{"compound": "gas-phase dissociation AlMePh → AlMe + Ph", "method": "PBE0-D3(BJ)//ωB97X-D3(BJ)", "remark": "not checked against measurements", "bond cleavage energy at 0 K [eV]": 2.40}
{"compound": "the gas-phase dissociation Ir(acac)(CO)2 → Ir(acac)(CO) + CO", "system": "acac: acetylacetonato", "method": "B2GP-PLYP-D3(BJ)//ωB97X-D3(BJ)", "remark": "not checked against measurements", "bond cleavage energy at 0 K [eV]": 3.17}
{"compound": "vapor-phase Ir(C2H4)(CO) splitting into neutral Ir(CO) and C2H4 fragments", "method": "CCSD(T)//ωB97X-D3(BJ)", "remark": "not checked against measurements", "bond cleavage energy at 0 K [eV]": 1.59}
{"compound": "Cl atom loss from gaseous GeClBr2 to form GeBr2", "method": "CCSD(T)//ωB97X-D3(BJ)", "remark": "not checked against measurements", "bond cleavage energy at 0 K [eV]": 1.98}
{"compound": "the gas-phase dissociation SiEtF3 → SiF3 + C2H5", "method": "CCSD(T)//ωB97X-D3(BJ)", "remark": "not checked against measurements", "bond cleavage energy at 0 K [eV]": 4.19}
{"compound": "the gas-phase dissociation PbO2 → PbO + O", "method": "ωB97M-V//ωB97X-D3(BJ)", "remark": "not checked against measurements", "bond cleavage energy at 0 K [eV]": 1.58}
{"compound": "gas-phase dissociation Ta(NtBu)(OH)3 → Ta(OH)3 + NtBu", "method": "B2GP-PLYP-D3(BJ)//ωB97X-D3(BJ)", "remark": "not checked against measurements", "bond cleavage energy at 0 K [eV]": 6.13}
{"compound": "gas-phase dissociation GeCl3(NHMe) → GeCl3 + NHMe", "method": "ωB97M-V//ωB97X-D3(BJ)", "remark": "not checked against measurements", "bond cleavage energy at 0 K [eV]": 3.29}
{"compound": "I atom loss from gaseous SI2 to form SI", "method": "CCSD(T)//ωB97X-D3(BJ)", "remark": "not checked against measurements", "bond cleavage energy at 0 K [eV]": 1.53}
{"compound": "the gas-phase dissociation HfCl2 → HfCl + Cl", "method": "PBE0-D3(BJ)//ωB97X-D3(BJ)", "remark": "not checked against measurements", "bond cleavage energy at 0 K [eV]": 5.25}
{"compound": "Cl atom loss from gaseous CrOCl4 to form CrOCl3", "method": "PBE0-D3(BJ)//ωB97X-D3(BJ)", "remark": "not checked against measurements", "bond cleavage energy at 0 K [eV]": 0.70}
{"compound": "gas-phase dissociation Se(OH)(OMe) → Se(OH) + OCH3", "method": "ωB97M-V//ωB97X-D3(BJ)", "remark": "not checked against measurements", "bond cleavage energy at 0 K [eV]": 2.36}
{"compound": "reaction GeBr(g) → Ge(g) + Br(g)", "method": "PBE0-D3(BJ)//ωB97X-D3(BJ)", "remark": "not checked against measurements; an atom's spin-orbit lowering may be too small", "bond cleavage energy at 0 K [eV]": 3.57}
{"compound": "gas-phase dissociation InCl(NEt2) → InCl + NEt2", "method": "B2GP-PLYP-D3(BJ)//ωB97X-D3(BJ)", "remark": "not checked against measurements", "bond cleavage energy at 0 K [eV]": 0.58}
{"compound": "Cl atom loss from gaseous SbF2Cl to form SbF2", "method": "r²SCAN-D4//ωB97X-D3(BJ)", "remark": "not checked against measurements", "bond cleavage energy at 0 K [eV]": 3.66}
{"compound": "gas-phase dissociation IrMe2 → IrMe + CH3", "method": "CCSD(T)//ωB97X-D3(BJ)", "remark": "not checked against measurements", "bond cleavage energy at 0 K [eV]": 2.61}
{"compound": "the gas-phase dissociation Ru(CO)4(N2) → Ru(CO)4 + N2", "method": "PBE0-D3(BJ)//ωB97X-D3(BJ)", "remark": "not checked against measurements", "bond cleavage energy at 0 K [eV]": 0.36}
{"compound": "Cl atom loss from gaseous AlCl3(PH3) to form AlCl2(PH3)", "method": "r²SCAN-D4//ωB97X-D3(BJ)", "remark": "not checked against measurements", "bond cleavage energy at 0 K [eV]": 5.08}
{"compound": "gas-phase dissociation SeH(OMe) → SeH + OCH3", "method": "B2GP-PLYP-D3(BJ)//ωB97X-D3(BJ)", "remark": "not checked against measurements", "bond cleavage energy at 0 K [eV]": 2.11}
{"compound": "the gas-phase dissociation CF2=CH → CF2C + H", "system": "parent molecule: 2,2-difluorovinyl radical", "method": "r²SCAN-D4//ωB97X-D3(BJ)", "remark": "not checked against measurements", "bond cleavage energy at 0 K [eV]": 4.71}
{"compound": "gas-phase fragmentation of B2Br4 into two identical BBr2 units", "system": "parent molecule: diboron tetrabromide", "method": "CCSD(T)//ωB97X-D3(BJ)", "remark": "not checked against measurements", "bond cleavage energy at 0 K [eV]": 4.32}
{"compound": "loss of the allyl radical from gaseous Sn(C3H5)", "method": "CCSD(T)//ωB97X-D3(BJ)", "remark": "not checked against measurements; an atom's spin-orbit lowering may be too small", "bond cleavage energy at 0 K [eV]": 2.04}
{"compound": "Cl atom loss from gaseous BOCl to form BO", "method": "PBE0-D3(BJ)//ωB97X-D3(BJ)", "remark": "not checked against measurements", "bond cleavage energy at 0 K [eV]": 5.16}
{"compound": "gas-phase dissociation Ru(CO)4(NMe3) → Ru(CO)3(NMe3) + CO", "method": "r²SCAN-D4//ωB97X-D3(BJ)", "remark": "not checked against measurements", "bond cleavage energy at 0 K [eV]": 1.34}
{"compound": "Cl atom loss from gaseous InCl(NH3) to form In(NH3)", "method": "B2GP-PLYP-D3(BJ)//ωB97X-D3(BJ)", "remark": "not checked against measurements", "bond cleavage energy at 0 K [eV]": 4.56}
{"compound": "gas-phase dissociation Zn(Me-amd) → Zn + Me-amd", "system": "Me-amd: N,N'-dimethylacetamidinato", "method": "PBE0-D3(BJ)//ωB97X-D3(BJ)", "remark": "not checked against measurements", "bond cleavage energy at 0 K [eV]": 1.16}
{"compound": "Br atom loss from gaseous BClBr2 to form BClBr", "method": "B2GP-PLYP-D3(BJ)//ωB97X-D3(BJ)", "remark": "not checked against measurements", "bond cleavage energy at 0 K [eV]": 4.20}
{"compound": "the gas-phase dissociation ScMe → Sc + CH3", "method": "B2GP-PLYP-D3(BJ)//ωB97X-D3(BJ)", "remark": "not checked against measurements", "bond cleavage energy at 0 K [eV]": 2.18}
{"compound": "the gas-phase dissociation Ru(allyl)Br(CO)2 → Ru(allyl)(CO)2 + Br", "method": "ωB97M-V//ωB97X-D3(BJ)", "remark": "not checked against measurements", "bond cleavage energy at 0 K [eV]": 2.52}
{"compound": "F atom loss from gaseous MoF3Cl3 to form MoF2Cl3", "method": "CCSD(T)//ωB97X-D3(BJ)", "remark": "not checked against measurements; some of this molecule's thresholds have a large triples correction", "bond cleavage energy at 0 K [eV]": 3.02}
{"compound": "Cl atom loss from gaseous MoClBr4 to form MoBr4", "method": "ωB97M-V//ωB97X-D3(BJ)", "remark": "not checked against measurements", "bond cleavage energy at 0 K [eV]": 1.66}
{"compound": "Br atom loss from gaseous TaBr2 to form TaBr", "method": "B2GP-PLYP-D3(BJ)//ωB97X-D3(BJ)", "remark": "not checked against measurements; includes a large, rough spin-orbit shift; a ground state's spin is unsure; spin-contaminated", "bond cleavage energy at 0 K [eV]": 4.56}